First-principles data

When Al(C2H5)3 adsorbed on an aluminum-terminated Al3Ti(110) slab precovered with 7.1 bromine atoms per nm² (lateral cell area: 1.4 nm²) is calculated with rev-vdW-DF2 (remark: the surface itself rearranges; the layer has a lower arrangement that the search missed; the search may have missed a lower arrangement of the layer; may include a further rebuilding of the surface), the longest Al-C bond length within the adsorbate is 1.99 Å and the longest C-C bond length within the adsorbate is 1.54 Å.